Zr3Se2S4 (P-1, triclinic), nanosheet, 1 ML by r2SCAN+D3(BJ) -> cleaving energy 0.33 J/m^2
Janus SnSSe (P3m1, trigonal), nanosheet, 3L by MACE-MPA-0+D3(BJ) (machine-learned potential) -> cleaving energy 0.38 J/m^2
3R-WS2 (R3m, rhombohedral), nanosheet, 3L by r2SCAN+D3(BJ)-ATM -> cleaving energy 0.33 J/m^2
CrMn3O8 (R-3m, rhombohedral), nanosheet, 1 ML by PBE+D3(BJ) -> cleaving energy 0.26 J/m^2
TaAsCl (R3m), sheet, 1 layer by PBE+D3(BJ) -> cleaving energy 0.54 J/m^2
SnBiSbS4 (R3m, rhombohedral), nanosheet, 1 ML by rVV10 -> cleaving energy 0.37 J/m^2
BaSnPCl (R3m, rhombohedral), nanosheet, 4L by rev-vdW-DF2 -> cleaving energy 0.39 J/m^2
WMoSSe3 (Pmn21), sheet, 2 layers by r2SCAN+D3(BJ) -> cleaving energy 0.48 J/m^2